compound & system & functional & remark & energy change on splitting the molecule into two hydroxyl groups [eV] \\
\hline
water molecule taken up intact or as two OH groups by an amorphous oxide of indium, gallium and zinc in the atomic ratio 1:3:6 & at a site beside a void where it rests at charge 0 as two hydroxyls, with O bonded to Ga at 1.86 Å, Ga at 1.90 Å, and O bonded to Zn at 1.97 Å, Zn at 2.04 Å, Zn at 2.07 Å & HISS & a learned potential made the glass; not checked against measurements, and a related check on crystals missed; one site in one model & -1.01 \\